According to scalar-relativistic Hartree-Fock, an isolated N⁰–Pb⁰ atom pair (lowest state found, referenced to the free atoms) (remark: not checked against measurements) has an energy relative to the separated atoms at R = 0.5 Å of 929.6 eV, an energy relative to the separated atoms at R = 0.6 Å of 522.6 eV and an energy relative to the separated atoms at R = 0.7 Å of 306.4 eV.

At the scalar-relativistic PBE0 level, an isolated Ni⁰–Zn⁰ atom pair (lowest state found, referenced to the free atoms) (remark: not checked against measurements) shows an energy relative to the separated atoms at R = 1.2 Å of 34.92 eV, an energy relative to the separated atoms at R = 1.3 Å of 21.77 eV, an energy relative to the separated atoms at R = 1.4 Å of 13.45 eV, an energy relative to the separated atoms at R = 1.5 Å of 8.261 eV, an energy relative to the separated atoms at R = 1.6 Å of 5.030 eV and an energy relative to the separated atoms at R = 1.8 Å of 1.422 eV.

At the scalar-relativistic Hartree-Fock level, an isolated Ne⁰–Mg⁰ atom pair (lowest state found, referenced to the free atoms) (remark: not checked against measurements) shows an energy relative to the separated atoms at R = 2.4 Å of 0.468 eV, an energy relative to the separated atoms at R = 2.6 Å of 0.321 eV, an energy relative to the separated atoms at R = 2.8 Å of 0.217 eV, an energy relative to the separated atoms at R = 3 Å of 0.144 eV and an energy relative to the separated atoms at R = 3.25 Å of 0.084 eV.

At the scalar-relativistic MP2 level, an isolated B⁰–Bi⁰ atom pair (lowest state found, referenced to the free atoms) (remark: not checked against measurements) shows an energy relative to the separated atoms at R = 0.7 Å of 240.7 eV.

According to scalar-relativistic ωB97M-V, an isolated Mn⁰–Co⁰ atom pair (lowest state found, referenced to the free atoms) (remark: not checked against measurements) has an energy relative to the separated atoms at R = 1.2 Å of 21.12 eV, an energy relative to the separated atoms at R = 1.3 Å of 13.47 eV, an energy relative to the separated atoms at R = 1.4 Å of 8.658 eV, an energy relative to the separated atoms at R = 1.5 Å of 5.724 eV, an energy relative to the separated atoms at R = 1.6 Å of 4.025 eV and an energy relative to the separated atoms at R = 1.8 Å of 1.561 eV.

According to scalar-relativistic MP2, an isolated Kr⁰–Cs⁰ atom pair (lowest state found, referenced to the free atoms) (remark: not checked against measurements) has an energy relative to the separated atoms at R = 0.4 Å of 5375.4 eV, an energy relative to the separated atoms at R = 0.45 Å of 3823.5 eV, an energy relative to the separated atoms at R = 0.5 Å of 2823.4 eV, an energy relative to the separated atoms at R = 0.6 Å of 1651.7 eV, an energy relative to the separated atoms at R = 0.7 Å of 996.4 eV and an energy relative to the separated atoms at R = 0.8 Å of 610.4 eV.

According to scalar-relativistic ωB97M-V, an isolated Rb⁰–Mo⁰ atom pair (lowest state found, referenced to the free atoms) (remark: not checked against measurements) has an energy relative to the separated atoms at R = 1.4 Å of 38.78 eV, an energy relative to the separated atoms at R = 1.5 Å of 26.16 eV, an energy relative to the separated atoms at R = 1.6 Å of 17.61 eV, an energy relative to the separated atoms at R = 1.8 Å of 8.093 eV, an energy relative to the separated atoms at R = 2 Å of 4.017 eV and an energy relative to the separated atoms at R = 2.2 Å of 1.895 eV.

According to scalar-relativistic PBE0, an isolated Ar⁰–Ge⁰ atom pair (lowest state found, referenced to the free atoms) (remark: not checked against measurements) has an energy relative to the separated atoms at R = 0.2 Å of 10728.4 eV, an energy relative to the separated atoms at R = 0.25 Å of 6580.1 eV, an energy relative to the separated atoms at R = 0.3 Å of 4249.2 eV, an energy relative to the separated atoms at R = 0.35 Å of 2890.3 eV, an energy relative to the separated atoms at R = 0.4 Å of 2060.8 eV and an energy relative to the separated atoms at R = 0.45 Å of 1520.0 eV.

According to scalar-relativistic MP2, an isolated Sc⁰–Sr⁰ atom pair (lowest state found, referenced to the free atoms) (remark: not checked against measurements) has an energy relative to the separated atoms at R = 0.9 Å of 207.1 eV, an energy relative to the separated atoms at R = 1 Å of 136.2 eV, an energy relative to the separated atoms at R = 1.1 Å of 91.88 eV, an energy relative to the separated atoms at R = 1.2 Å of 62.79 eV, an energy relative to the separated atoms at R = 1.3 Å of 43.14 eV and an energy relative to the separated atoms at R = 1.4 Å of 29.89 eV.

At the scalar-relativistic PBE0 level, an isolated Y⁰–Pb⁰ atom pair (lowest state found, referenced to the free atoms) (remark: not checked against measurements; lacks spin-orbit coupling, which matters here) shows an energy relative to the separated atoms at R = 1.8 Å of 12.15 eV, an energy relative to the separated atoms at R = 2 Å of 4.710 eV, an energy relative to the separated atoms at R = 2.2 Å of 1.155 eV, an energy relative to the separated atoms at R = 2.4 Å of -0.557 eV and an energy relative to the separated atoms at R = 2.6 Å of -1.443 eV.

According to scalar-relativistic CCSD(T), an isolated Be⁰–Mg⁰ atom pair (lowest state found, referenced to the free atoms) (remark: not checked against measurements) has an energy relative to the separated atoms at R = 0.25 Å of 783.3 eV, an energy relative to the separated atoms at R = 0.3 Å of 560.4 eV, an energy relative to the separated atoms at R = 0.35 Å of 416.1 eV, an energy relative to the separated atoms at R = 0.4 Å of 309.7 eV, an energy relative to the separated atoms at R = 0.45 Å of 231.5 eV and an energy relative to the separated atoms at R = 0.5 Å of 174.4 eV.

At the scalar-relativistic r2SCAN level, an isolated Zn⁰–As⁰ atom pair (lowest state found, referenced to the free atoms) (remark: not checked against measurements) shows an energy relative to the separated atoms at R = 1.2 Å of 39.81 eV, an energy relative to the separated atoms at R = 1.3 Å of 25.31 eV, an energy relative to the separated atoms at R = 1.4 Å of 16.05 eV, an energy relative to the separated atoms at R = 1.5 Å of 10.04 eV, an energy relative to the separated atoms at R = 1.6 Å of 6.117 eV and an energy relative to the separated atoms at R = 1.8 Å of 1.936 eV.